Co1 V1 (Pm-3m) | PBEsol | net moment: 0.91 μB per atom